1. cobalt gallium carbide (Co5GaC2) (Immm): MACE-MPA-0 (machine-learned potential) (remark: not the ground state) arithmetic mean of the Voigt and Reuss shear moduli 84.82 GPa, polycrystalline Young's modulus (Hill) 223.0 GPa, highest Γ-point phonon frequency of the simulation cell 533.9 1/cm, νH 0.315, polycrystalline P-wave velocity 6.035 km s⁻¹, isotropic aggregate VS 3.138 km s⁻¹
2. chromium tin oxide (CrSnO4) (I-4m2), (100) face, 3.8 Å thick film: DFT (PBEsol) total magnetic moment per atom 0.33 Bohr magnetons per atom
3. Zr3TiAs4 (P3m1), neutral Zr vacancy (site 3 of 3), 32-atom cell: r2SCAN+SOC electronic density of states near the Fermi level (within about 0.4 eV) 0.428 states/eV per atom
4. intermetallic CrCo4 (I4/m): SevenNet-0 (machine-learned potential) E_f -0.02 eV atom⁻¹
5. intermetallic Mg2Pd3Sn(10-10) surface (P-3m1), 15.6 Å thick film: r2SCAN meta-GGA calculated energy band gap 0.00 eV
6. mercury thallium tin iodide (HgTl2SnI4) (C2/m): HSE06 hybrid DFT lattice constant a 15.09 Å, b-axis length 4.723 Å, unit cell dimension c 10.11 Å, density 6.167 g/cc, mean NN distance 3.308 Å, conventional unit-cell parameter β 112.5 degrees
7. lanthanum iridium tin germanide (LaIr2SnGe) (P4/nmm), In substitutional on Ge, on 1 of 8 sublattice sites: HSE06 hybrid DFT electronic density of states near the Fermi level (within about 0.4 eV) 0.453 states/eV per atom
8. ordered W0.5Mo1.5N (P-4m2): SCAN+rVV10 electronic density of states near the Fermi level (within about 0.4 eV) 0.604 states/eV per atom
9. zirconium tungsten molybdenum nitride (ZrWMoN2) (Cc), (010) face, 10.4 Å thick film: DFT (PBEsol) E_surf 2.63 J/m^2
10. intermetallic ZnAuAg3 (Cm): MACE-MPA-0 (machine-learned potential) (remark: doubtful: the cell and its end members may not have kept one structure) E_mix (ref. Au2Ag3 and Zn2Ag3, both C2/m) -23.99 meV per atom
11. IrN2 (P21/c), (010) surface, 4.9 Å film: DFT-LDA (remark: doubtful: it includes the strain energy of another functional's geometry) E_surf 1.85 J/m^2
12. ordered Ta0.375Nb0.625 (P4/mmm), neutral Nb vacancy (site 2 of 3), Nb-rich case, periodic cell with 32 atoms: HSE06 hybrid DFT (remark: doubtful: it includes the strain energy of another functional's geometry) defect formation enthalpy ΔHf 3.18 eV
13. Mn2CoAl (F-43m), Pb substituting for Al, 1 in 8: HSEsol (remark: doubtful: the moment doesn't fit the electron count, so bands are partly filled on this k-mesh) calculated energy separation between the highest filled and lowest empty states 0.000 eV, net μ_spin per cell 65.75 Bohr magnetons, largest local spin magnetic moment μ_spin 3.770 Bohr magnetons
14. tin platinum germanide (SnPtGe) (F-43m), (110) face, 4.4 Å thick film: optB88-vdW electronic density of states near the Fermi level (within about 0.2 eV) 0.479 states/eV per atom
15. sodium uranium iodide (Na2UI6) (R-3), isolated sheet, layer count 1: LDA+U largest local spin magnetic moment μ_spin 2.012 Bohr magnetons
16. Cd2SnO4 (Pbam): AK13 calculated largest energy gap near the Fermi level 1.701 eV, calculated energy separation between the highest filled and lowest empty states 1.701 eV
17. Sr4OCl6 (P63mc), K substitutional on Sr (10-fold site), on 1 of 16 sublattice sites: HSE06 hybrid DFT lattice constant a 9.558 Å, unit cell dimension c 7.253 Å, avg. dopant–NN distance 2.741 Å, per-atom volume change ΔV/V0 0.892 %
18. wurtzite-stannite Cu2MgSiS4, Ga substitutional on Mg, on 1 of 4 sublattice sites: DFT (PBEsol) net μ_spin per cell 0.926 Bohr magnetons, largest local spin magnetic moment μ_spin 0.207 Bohr magnetons
19. RaF2 (Fm-3m), (110) surface, 11.2 Å film: HSE06 hybrid DFT mean NN distance 2.695 Å, distance between the top and bottom atomic planes of the slab 8.845 Å, smallest interatomic separation 2.645 Å
20. L21 AlRh2Mn(110) surface, 6.3 Å thick film: MVS electronic density of states near the Fermi level (within about 0.2 eV) 0.585 states/eV per atom, largest local spin magnetic moment μ_spin 4.196 Bohr magnetons
21. Y6AsSb5 (C2/m), (010) surface, 6.4 Å film: r2SCAN meta-GGA E_surf 1.17 J/m^2
22. FeSi-type OsSi (P213): HSE06 hybrid DFT E_f -0.53 eV atom⁻¹ [expt.: formation enthalpy -65.2 kJ/mol (298 K)]
23. intermetallic Y6PtZn5(010) surface (Cmmm), 22.3 Å thick film: HSE06 hybrid DFT calculated energy band gap 0.00 eV
24. Na5H4F (R-3m): r2SCAN meta-GGA lattice constant a 3.355 Å, unit cell dimension c 41.09 Å
25. intermetallic Sc5Pd4Al(110) surface (P4/mmm), 9.3 Å thick film: r2SCAN+SOC work function 3.65 eV
26. strontium calcium nitride (SrCa2N2) (P-3m1): HSE06 hybrid DFT calculated largest energy gap near the Fermi level 2.614 eV, calculated energy separation between the highest filled and lowest empty states 2.614 eV
27. Cd2ZnS2Se (P3m1), neutral Se vacancy, 24-atom cell: r2SCAN meta-GGA average outward breathing displacement of the defect's nearest neighbours -0.303 Å, displacement d_max of the most displaced host atom 0.554 Å
28. intermetallic ScFe2Al4 (I4/mmm), Zn substitutional on Al, on 1 of 16 sublattice sites: HSE06 hybrid DFT electronic density of states near the Fermi level (within about 0.4 eV) 0.373 states/eV per atom, near-EF spin polarization -17.78 %, net μ_spin per cell 20.47 Bohr magnetons, largest local spin magnetic moment μ_spin 2.894 Bohr magnetons
29. Lu2O2S (P-3m1), neutral S vacancy, 30-atom supercell, elemental reference states: HSE06 hybrid DFT defect formation enthalpy ΔHf 4.81 eV
30. Sn2PtS4Se2, neutral Se vacancy (next to 1 Pt and 2 Sn) in a sheet, 27-atom cell: rev-vdW-DF2 (remark: doubtful) valence band maximum below the vacuum level 5.85 eV
31. La2MgSiO6(100) surface (I4/m), 8.0 Å thick film: r2SCAN meta-GGA valence band maximum below the vacuum level 6.18 eV
32. InAl3P2Sb2 (R3m): evGW0@r2SCAN calculated largest energy gap near the Fermi level 1.331 eV, calculated energy separation between the highest filled and lowest empty states 1.331 eV